five-coordinate site of α-AlF₃(01-12), reaction AlH3* → Al vacancy + AlH3(g) at a top Al atom (originally bonded to 5 F), surface area of 1.92 nm² per cell by r2SCAN+rVV10 (remark: not checked against measurements) → desorption energy of the etch product 3.92 eV
F-covered monoclinic HfO₂(-111), 18.3 F atoms/nm², reaction Hf(CH3CN)* + 4 F* → Hf vacancy + HfF4(CH3CN)(g) at a top Hf atom (originally bonded to already come out onto the surface, 6.3 Å from its site, and has 6 F), with surface reconstruction, 1.31 nm² surface cell by r2SCAN+rVV10 (remark: not checked against measurements; the surface has many rebuilt forms, and lower ones may exist; the surface is metastable, as it has a lower form) → desorption energy of the etch product 3.36 eV
HfF4(100) with one added HfF4 unit, reaction HfCl3* + F* → HfFCl3(g) at the added Hf atom (originally bonded to 6 F), 1.52 nm² cell by rev-vdW-DF2//r2SCAN+rVV10 (remark: not checked against measurements) → desorption energy of the etch product 1.21 eV
bare (0001) face of alpha-phase Al₂O₃, reaction AlCl3(PMe3)2* + 3 H* (on O) → Al vacancy holding 3 H + AlCl3(PMe3)2(g) at a top Al atom (originally bonded to 3 O), surface area of 1.37 nm² per cell by ωB97M-V//r2SCAN+rVV10 (remark: not checked against measurements; a state may be metastable) → desorption energy of the etch product 2.36 eV
sixfold-coordinated site on GaF₃(01-12), reaction GaCl* + 2 F* → Ga vacancy + GaF2Cl(g) at a top Ga atom (originally bonded to 6 F), surface area of 2.01 nm² per cell by ωB97M-V//r2SCAN+rVV10 (remark: not checked against measurements) → desorption energy of the etch product 4.22 eV
(100) face of β-ZrF₄, reaction ZrCl* + 3 F* → Zr vacancy + ZrF3Cl(g) at a top Zr atom (originally bonded to 6 F), surface area of 1.54 nm² per cell by ωB97M-V//r2SCAN+rVV10 (remark: not checked against measurements) → desorption energy of the etch product 3.43 eV
MgCl₂(10-14) surface, reaction Mg(CO)* + 2 Cl* → Mg vacancy + MgCl2(CO)(g) at a top Mg atom (originally bonded to 5 Cl), surface area of 1.56 nm² per cell by RPBE//r2SCAN+rVV10 (remark: not checked against measurements) → desorption energy of the etch product 1.80 eV
fluorinated (10-10) facet of wurtzite-phase ZnO carrying 11.9 F per square nanometre, reaction Zn(CF3COO)* + F* → Zn vacancy + ZnF(CF3COO)(g) at a top Zn atom (originally bonded to 4 F and 1 O), surface area of 1.34 nm² per cell by HSE06-D3(BJ)//r2SCAN+rVV10 (remark: not checked against measurements; the surface is metastable, as it has a lower form) → desorption energy of the etch product 2.70 eV
LaF₃(0001) surface, reaction La(NMe2)* + 2 F* → La vacancy + LaF2(NMe2)(g) at a top La atom (originally bonded to 9 F), surface area of 1.33 nm² per cell by rev-vdW-DF2//r2SCAN+rVV10 (remark: not checked against measurements) → desorption energy of the etch product 5.03 eV
a-HfF₄, reaction Hf(py)2* + 4 F* → Hf vacancy + HfF4(py)2(g) (py = pyridine) at a top Hf atom (originally bonded to 6 F), surface area of 1.39 nm² per cell by RPBE//r2SCAN+rVV10 (remark: not checked against measurements; a state may be metastable; one site of one small amorphous model) → desorption energy of the etch product 0.08 eV
α-PdCl₂ (110) surface, reaction Pd(NH3)2* + 2 Cl* → Pd vacancy + PdCl2(NH3)2(g) at a top Pd atom (originally bonded to 4 Cl), surface area of 1.55 nm² per cell by HSE06-D3(BJ)//r2SCAN+rVV10 (remark: not checked against measurements) → desorption energy of the etch product 3.51 eV
CoCl₂(10-14) + 1 CoCl₂ unit, reaction Co(py)* + 2 Cl* → CoCl2(py)(g) (py = pyridine) at the added Co atom (originally bonded to 4 Cl), surface area of 1.49 nm² per cell by HSE06-D3(BJ)//r2SCAN+rVV10 (remark: not checked against measurements) → desorption energy of the etch product 2.13 eV
surface-fluorinated β-Ga₂O₃(010), 11.6 F nm⁻², reaction Ga(SCH3)2* + F* → Ga vacancy + GaF(SCH3)2(g) at a top Ga atom (originally bonded to 3 F and 2 O), surface area of 1.37 nm² per cell by ωB97M-V//r2SCAN+rVV10 (remark: not checked against measurements; a state may be metastable; the surface is metastable, as it has a lower form) → desorption energy of the etch product 5.51 eV
NiCl₂(10-14) surface, reaction Ni(py)2* + 2 Cl* → Ni vacancy + NiCl2(py)2(g) (py = pyridine) at a top Ni atom (originally bonded to 5 Cl), surface area of 1.44 nm² per cell by r2SCAN+rVV10 (remark: not checked against measurements; a structure isn't fully relaxed; another spin state is close in energy) → desorption energy of the etch product 2.14 eV
(0001) surface of cobalt with one adatom, reaction CoCl2(PMe3)* → CoCl2(PMe3)(g) at the added Co atom (originally bonded to 3 Co), surface area of 1.31 nm² per cell by r2SCAN+rVV10 (remark: not checked against measurements; a state may be metastable; another spin state is close in energy) → desorption energy of the etch product 3.85 eV
F-covered monoclinic ZrO₂(-111), 18.0 F atoms/nm², reaction Zr(PMe3)* + 4 F* → Zr vacancy + ZrF4(PMe3)(g) at a top Zr atom (originally bonded to already come out onto the surface, 6.4 Å from its site, and has 6 F), with surface reconstruction, 1.33 nm² surface cell by RPBE//r2SCAN+rVV10 (remark: not checked against measurements; a state may be metastable; the surface has many rebuilt forms, and lower ones may exist; the surface is metastable, as it has a lower form) → desorption energy of the etch product 0.06 eV